Simulation summary

DFT (PBEsol) gives a Ta2TiC3(001) slab in Immm (4.7 Å slab) (remark: doubtful: it includes the strain energy of another functional's geometry) a surface energy of 4.34 J/m².

DFT (r2SCAN) predicts that the (110) surface of CdZnTe2 in I-42d (11.1 Å film) (remark: doubtful: it includes the strain energy of another functional's geometry) has a surface energy of 0.30 J/m².

PET-MAD-S 1.6 (machine-learned potential) gives a Pt4Pd(100) slab in C2/m (4.0 Å slab) a surface energy of 2.00 J/m².

DFT (PBEsol) predicts that a ScVMnCo(110) slab in P4mm (6.2 Å slab) (remark: doubtful) has a surface energy of 2.28 J/m².

PET-OMAD-S+D3(BJ) (machine-learned potential) predicts that a rock-salt sodium bromide(001) slab (11.9 Å slab) has a surface energy of 0.33 J/m². In the lab, it shows a surface energy of 0.178 J/m² ((001) face, extrapolated to 0 K, cleavage or contact angle).

DFT (r2SCAN) gives the (110) surface of rock-salt HfC in Fm-3m (13.0 Å film) (remark: doubtful: it includes the strain energy of another functional's geometry) a surface energy of 3.93 J/m². In experiments on HfC (phase not stated), the mean surface energy is 2.13 J/m² (1723 K, multiphase equilibrium).

SevenNet-l3i5 (machine-learned potential) gives a PtSn4(001) slab in Ccce (9.6 Å slab) a surface energy of 0.44 J/m².

vdW-DF predicts that a TaVO4(100) slab in Cmmm (6.6 Å slab) (remark: doubtful: it includes the strain energy of another functional's geometry) has a surface energy of 0.92 J/m².

DFT (r2SCAN) gives an aluminium nitride(110) slab in F-43m (10.8 Å slab) (remark: doubtful: it includes the strain energy of another functional's geometry) a surface energy of 2.53 J/m².

PET-OMat-S (machine-learned potential) predicts that a CSi2(110) slab in Imma (6.4 Å slab) has a surface energy of 1.15 J/m².

PBE+D3(BJ) predicts that a LiBeP(100) slab in P4/nmm (9.0 Å slab) (remark: doubtful: it includes the strain energy of another functional's geometry) has a surface energy of 1.12 J/m².

BLYP predicts that a ReSTe(001) slab in F-43m (5.1 Å slab) (remark: doubtful: it includes the strain energy of another functional's geometry) has a surface energy of 0.27 J/m².

SevenNet-0 (machine-learned potential) gives a PdNiSi2(100) slab in Pmn21 (3.4 Å slab) a surface energy of 0.98 J/m².

PET-OMat-S (machine-learned potential) predicts that a hcp aluminium(10-10) slab (4.9 Å slab) has a surface energy of 0.73 J/m². In experiments on Al (Fm-3m), the mean surface energy is 1.08 J/m² (polycrystal).

DFT (r2SCAN) predicts that an Y2AlSi2(100) slab in Immm (8.2 Å slab) has a surface energy of 1.49 J/m².

DFT-LDA predicts that an orthorhombic platinum monosilicide(001) slab (14.8 Å slab) (remark: doubtful: it includes the strain energy of another functional's geometry) has a surface energy of 1.82 J/m².

DFT (PBE) gives the (010) surface of TaW in Cmmm (6.9 Å film) a surface energy of 2.82 J/m².

DFT (PBEsol) gives the (11-20) surface of LuLa in P-6m2 (8.9 Å film) a surface energy of 0.98 J/m².

DFT (PBE) gives a Cd3SSeTe(100) slab in Imm2 (8.9 Å slab) a surface energy of 0.24 J/m².

DFT-LDA gives the (11-20) surface of ScAlO3 in R3c (10.1 Å film) (remark: doubtful: it includes the strain energy of another functional's geometry) a surface energy of 1.91 J/m².

MEAM (force field) gives a PtNi2(100) slab in I4/mmm (6.6 Å slab) (remark: doubtful: the cell's symmetry or starting geometry may have kept it from a lower structure) a surface energy of 1.77 J/m².

SevenNet-l3i5 (machine-learned potential) gives a MgZnO2(11-20) slab in R3m (6.5 Å slab) a surface energy of 1.09 J/m².

SevenNet-l3i5 (machine-learned potential) predicts that the (010) surface of Ta2O5 in Pmmn (13.1 Å film) has a surface energy of 0.67 J/m².

DFT (PBE) gives the (11-20) surface of GaAlB2N4 in P3m1 (7.2 Å film) (remark: doubtful: it includes the strain energy of another functional's geometry) a surface energy of 0.67 J/m².

DFT (PBE) gives a Fe4Ni(100) slab in C2/m (5.7 Å slab) (remark: doubtful: it includes the strain energy of another functional's geometry) a surface energy of 3.00 J/m².

SevenNet-0+D3(BJ) (machine-learned potential) predicts that a Ca3BN3(110) slab in P4/mmm (10.0 Å slab) has a surface energy of 0.77 J/m².

SevenNet-l3i5+D3(BJ) (machine-learned potential) gives a GeSnO4(001) slab in P21/c (7.7 Å slab) a surface energy of 1.58 J/m².

MACE-MPA-0 (machine-learned potential) gives a rock-salt titanium(IV) carbide(110) slab (4.6 Å slab) a surface energy of 3.56 J/m². In experiments on TiC (Fm-3m), the mean surface energy is 1.19 J/m² (polycrystal).

PET-OMat-S (machine-learned potential) gives the (100) surface of orthorhombic TiNiSi in Pnma (9.2 Å film) a surface energy of 2.50 J/m².

DFT (PBE) gives the (110) surface of NbRu2Al in P4/mmm (8.8 Å film) a surface energy of 2.22 J/m².

MACE-MPA-0 (machine-learned potential) predicts that the (110) surface of CoMn in Pm-3m (6.0 Å film) has a surface energy of 2.06 J/m².

PET-OMAD-S (machine-learned potential) predicts that the (101) surface of AgAu in P4/mmm (7.0 Å film) has a surface energy of 1.00 J/m².